Computed values

Hole-type charge carriers in Cd₂GeSiP₄ in I4̄ was studied in r²SCAN + spin-orbit coupling, where its (S²σ/τ)_max at T = 300 K subject to abs(S) ≥ 100 μV/K equals 15 ×10¹⁰ W/(m K² s).

Within HSE06 + spin-orbit coupling, n-type conduction in Mg₂ZnSe₂S in Cmc2₁ is found to have a highest power factor normalised by the relaxation time at 300 K of 1.9 ×10¹⁰ W/(m K² s), a highest power factor normalised by the relaxation time at 600 K of 5.1 ×10¹⁰ W/(m K² s) and a highest power factor normalised by the relaxation time at 900 K of 9.1 ×10¹⁰ W/(m K² s).